ordered In0.2Al0.8As0.2Sb0.2P0.6 (Cm, monoclinic)
functional: r2SCAN
hole effective mass (harmonic mean over directions): 0.343 m_0
energy relative to the composition-weighted average of InAl4AsSb4 and InAl4AsP4 in their Imm2 forms: 32.89 meV/atom

H2InAsO5 (P-1, triclinic), Cd incorporated on the In sublattice, 1 in 4
functional: PBEsol
calculated maximum gap around the Fermi energy: 2.120 eV
calculated energy of the lowest unoccupied state relative to the highest occupied state: 0.199 eV

ordered ZnSn0.5Ge0.5As2 (I-4, tetragonal)
functional: LDA
heat of formation: -0.08 eV/atom

La12Y3In (P4/mmm), neutral In interstitial, 32-atom cell
functional: HISS
DOS within ~0.4 eV of EF: 0.968 states/eV per atom

Ca4PtAu, film, in (001) orientation,, about 11 Å thick (on the ordered crystal's own axes)
functional: r2SCAN
DOS within ~0.2 eV of EF: 0.623 states/eV per atom

TiTaC2 (I41/amd, tetragonal), O incorporated on the C sublattice, 1 in 16
functional: SevenNet-0 (machine-learned potential)
energy of substitution: -2.98 eV

Mg2AgGaSe4 (I-42m, tetragonal), (100) facet, 14.9 Å film
functional: mBEEF
CBM depth below vacuum: 4.87 eV

CaYIr2Ga (Imm2, orthorhombic), (100) facet, 10.1 Å film
functional: HSE06
vacuum work function: 3.31 eV

MgRuO4 (P21/c, monoclinic), (001) facet, 5.0 Å film
functional: SevenNet-l3i5 (machine-learned potential)
specific surface energy: 0.72 J/m^2

tungsten diarsenide (WAs2) (Cmc21, orthorhombic)
functional: PET-OMat-S (machine-learned potential)
cell volume per atom: 17.4 Å^3/atom

Sr2Pd2Zn3 (C2/m), (110) surface, 11.4 Å film
functional: LDA
vacuum work function: 2.31 eV

LaY4Al5 (P4/mmm, tetragonal)
functional: PET-OMat-S (machine-learned potential)
Voigt–Reuss–Hill shear modulus: 31.93 GPa
VRH Young's modulus: 81.55 GPa
second-order elastic constant C11: 74.21 GPa
second-order elastic constant C12: 53.73 GPa
second-order elastic constant C13: 53.56 GPa
second-order elastic constant C33: 79.04 GPa